{"formula": "(-111)-oriented HfF4 surface", "case": "reaction Hf* + 4 F* + 2 Ga(NMe2)3(g) → Hf vacancy + HfF2(NMe2)2(g) + 2 GaF(NMe2)2(g) at a top Hf atom (originally bonded to 6 F), 1.78 nm² cell", "xc": "HSE06-D3(BJ)//r²SCAN+rVV10", "remark": "r2SCAN+rVV10 missed its lab check on which materials etch", "net reaction energy per atom removed [eV]": 3.57}
{"formula": "ZnCl2 in its bulk form", "sg": "Pna21", "case": "etch reaction ZnCl2(s) + 2 Htfac(g) → Zn(tfac)2(g) + 2 HCl(g) (tfac = trifluoroacetylacetonate)", "xc": "r²SCAN+rVV10", "net reaction energy per atom removed [eV]": 1.76}